Calculations on the Ru/o-Hf0.5Zr0.5O2/Ru stack in short circuit ((111)-oriented Pca2_1 film, (0001)-oriented metal) (6 cation planes thick, ordered alloy, hcp Ru strained to fit the film, abrupt single-domain model, polarization counted from cubic fluorite, with 1/2 H added for each outermost cation at its top interface, polarized away from the top interface, at the interface that the polarization points toward) with r2SCAN+rVV10 (remark: not checked against measurements) yield an areal number density of film Hf to electrode Ru contacts of 13.3 per nm², a shortest Hf(film)–Ru(electrode) distance of 3.01 angstrom and an interatomic distance averaged over Hf(film)···Ru(electrode) contacts of 3.30 angstrom.